Q: What does DFT-r2SCAN give for Fe2Pd6Cu in Fmmm?
A: The E_form of the lowest-energy stoichiometric antisite pair is 0.15 eV.

Task: estimate the DFT-r2SCAN result for a dilute O impurity in TiNb2C2 in C2/c.
Answer: enthalpy of solution of O substituting for C -4.01 eV, enthalpy of solution of O substituting for C at the solubility limit 1.27 eV and misfit volume of substitutional oxygen on the carbon sublattice -2.5 Å³

Q: What does the study of a defect (r²SCAN, against HSE06's band edges) give for the Cu_i defect in calcite-type GaBO3?
A: The defect formation energy (DFE) with EF at the center of the band gap, under defect-favoring growth conditions is 4.37 eV and the formation energy of interstitial Cu at mid-gap, referenced to elemental Cu is 4.37 eV.

Q: What does DFT-HSE06 give for ZrTaN3 in Pnma?
A: The total magnetic moment per atom is 0.00 Bohr magnetons per atom.